Calculated properties

## magnesium- and tin-codoped wurtzite AlN, with 12.5% and 12.5% of cation sites occupied, respectively, stress-free, one quasi-random Al36Mg6Sn6N48 cell, single domain
DFT (PBEsol) results
remark: not checked against measurements
second-order elastic constant C11: 323 GPa
second-order elastic constant C12: 125 GPa
second-order elastic constant C13: 101 GPa
second-order elastic constant C33: 294 GPa
second-order elastic constant C44: 93 GPa

## NO adsorbed on the Al/Ir-terminated IrAl(110) surface
rev-vdW-DF2 results
ΔZPVE on adsorption: 0.08 eV
sum of net atomic Bader charges over the adsorbate: -0.27 e
ΔΦ (after minus before adsorption) at one adsorbate per 1.02 nm²: -0.18 eV
largest harmonic frequency of the adsorbed species: 1806 cm-1

## gaseous NbO(NH2)2⁻, singlet, anion of: diamidooxoniobium
ωB97M-V//ωB97X-D3(BJ) results
singlet–triplet splitting ΔEST (triplet minus singlet, no ZPE): 0.39 eV

## gas-phase dissociation VO(OMe)2⁻ → VO(OMe) + OCH3⁻
ωB97M-V//ωB97X-D3(BJ) results
remark: not checked against measurements; unsure, as CCSD(T) disagrees
ΔE of dissociation at 0 K: 3.90 eV

## amorphous Ga-Zn-O with Ga:Zn = 5:1, O atom (bonded to 2 Ga and 1 Zn at 1.80 to 2.11 Å), defect-free, quenched sample 2
DFT (r2SCAN) results
remark: such values missed their lab check; a learned potential made the glass
C_Q (e²qQ/h) of ¹⁷O: -4.21 MHz
EFG asymmetry parameter η: 0.84

## gaseous Nb((CH3)3CNH)(N(CH3)2)3(OH)
ωB97X-D3(BJ) results
dipole moment μ: 1.93 D

## Pd_ad on Pd/Si-terminated Pd2Si(11-21) (Fe2P type), top atoms shifted to the lowest form found in the cut's own cell
DFT (PBEsol) results
remark: not checked against measurements; the crystal distorts easily, so it may depend on the cell
effective formation energy at 300 °C relative to the stoichiometric bulk crystal: 0.96 eV

## decomposition step of surface-bound cyclic C(CCH3)CCCHCH to cyclic C(CCH2)CCCHCH plus adsorbed H on Ni/Si-terminated NiSi(111)
harmonic transition-state theory on r²SCAN+rVV10//rev-vdW-DF2 results
remark: the same calculation in rev-vdW-DF2 missed its lab check on barriers
log₁₀ of the forward rate constant kf (s⁻¹) at 200 °C: 3.9
log₁₀ of the forward rate constant kf (s⁻¹) at 300 °C: 5.4
log₁₀ of the forward rate constant kf (s⁻¹) at 400 °C: 6.5
common logarithm of the rate constant of the back reaction in s⁻¹ per site, at 300 °C and unit coverages: 4.5

## polar orthorhombic (Pca21) Hf0.5Zr0.5O2 with La on 6.25% of the cation sites and F on 3.12% of the anion sites, stress-free, one quasi-random Hf15Zr15La2O62F2 cell, uniform polarization reversal with the polar and spacer layers swapping roles
DFT (r2SCAN) results
remark: the same calculation in r2SCAN+rVV10 missed its lab check; another path to the same state is lower; real films switch at far lower fields
Ec (intrinsic, max. path slope, forward): 11.0 MV/cm
backward intrinsic coercive field (maximum-slope estimate from the switching path): 5.7 MV/cm

## unsupported 5-cation-layer Hf0.5Zr0.5O2 (101) slab cleaved from the tetragonal P42/nmc phase, indexed on a 3.6 × 3.6 × 5.2 Å cell, Hf and Zr in alternate planes, with 2 H2O taken up on each face per 45 Å² cell
r²SCAN on r²SCAN+rVV10 geometries results
remark: not checked against measurements; it may have no barrier to the lower form; sensitive to the arrangement of H; only metastable
vacuum-level difference ΔE_vac between the two sides (absolute value): 0.42 eV

## Si(001) with an overlayer of SiO2 (model 3), Si vacancy (charge +1; spin moment 1 μB; 0.6 Å into the Si from the interface; nearest its centre are O at 1.8 Å, Si at 1.8 Å and O at 1.8 Å) in a stack
PBEsol on HSE06 geometries results
remark: atoms' shifts narrowly missed their lab check; one small model of the interface; includes a wider rearrangement of the stack; atoms move off their sites; not converged with the cell's size
initial-state contribution to the defect-induced O 1s binding-energy shift ΔEB of an individual atom 1.8 Å from the defect center (algebraically lower of 2 distinct shifts at that distance): 0.27 eV
initial-state ΔBE(O 1s) due to the defect (single atom, higher ΔBE of 2 site types 1.8 Å from defect center): 0.34 eV
Si 2p ΔBE due to the defect (initial state, single atom, r = 1.8 Å from the defect centre): 2.11 eV
Si 2p ΔBE due to the defect (initial state, single atom, r = 2.6 Å from the defect centre): 0.51 eV
Si 2p ΔBE due to the defect (initial state, single atom, r = 3.0 Å from the defect centre): -0.01 eV
initial-state contribution to the defect-induced Si 2p binding-energy shift ΔEB of an individual atom 3.1 Å from the defect center (algebraically lower of 2 distinct shifts at that distance): 0.35 eV

## gas-phase ligand exchange SiH3N(CH3)2 + Al(CH3)3 → SiH3CH3 + Al(N(CH3)2)(CH3)2
ωB97M-V//ωB97X-D3(BJ) results
remark: not checked against measurements
activation enthalpy ΔH‡ at 298 K for the singlet pathway from isolated reactants: 4.0 kJ/mol

## amorphous In-Zn-O with In:Zn = 1:1, O atom (bonded to 1 In and 2 Zn; 2.70 Å from the defect) at interstitial H (charge -1; as H on metal; nearest metals Zn at 1.6 Å, Zn at 1.8 Å, In at 2.6 Å, In at 2.8 Å and Zn at 3.2 Å)
DFT (r2SCAN) results
remark: not checked against measurements; a learned potential made the glass; usually not the lowest form at this charge; includes a lasting rearrangement of the glass; without the cell's charged background, about 0.2 eV higher per unit of positive charge; with the core hole its sign may differ
O 1s BE shift (initial state only) vs. mean O BE of the defect-free film: -0.58 eV
initial-state O 1s core-level binding energy shift relative to the same atom in the defect-free structure: -0.22 eV

## gas-phase dissociation PH(tBu) → PH + tBu
r²SCAN-D4//ωB97X-D3(BJ) results
remark: not checked against measurements
BDE(0 K): 2.35 eV

## amorphous In-Ga oxide (In:Ga = 1:5), Ga atom (neighbours O at 1.80, 1.82, 1.85 and 1.90 Å; nearest metal Ga at 3.00 Å; 3.07 Å from the defect) at interstitial H (charge 0; as unbonded H; nearest metals Ga at 2.2 Å, Ga at 2.9 Å, Ga at 3.0 Å, Ga at 3.1 Å and Ga at 3.1 Å)
LAK on r²SCAN geometries results
remark: a learned potential made the glass; this form is never the stable one in HSE06
s-orbital spin population in the atom's PAW sphere: -0.001 electrons
l = 1 projected spin population in the atom's PAW augmentation sphere: -0.001 electrons
d spin density integrated over the atom's PAW sphere: 0.000 electrons

## atomic I on O-precovered Ru(0001) (11.8 O/nm²), 1.02 nm² cell
RPBE//rev-vdW-DF2 results
remark: the same calculation in rev-vdW-DF2 missed its lab check on clean surfaces
adsorption energy E_ads (negative = bound): -1.46 eV
change in adsorbate binding energy from the clean surface (positive = weakened, negative = strengthened): 1.51 eV